{"formula": "Al8Mo2Nb", "sg": "C2/m", "xc": "HSE06 hybrid DFT", "density of states within about 0.4 eV of the Fermi energy [states/eV per atom]": 0.290}
{"formula": "Sc6Mg2CO", "sg": "Fm-3m", "case": "neutral O vacancy, supercell of 40 atoms", "xc": "r2SCAN meta-GGA", "density of states within about 0.4 eV of the Fermi energy [states/eV per atom]": 0.817}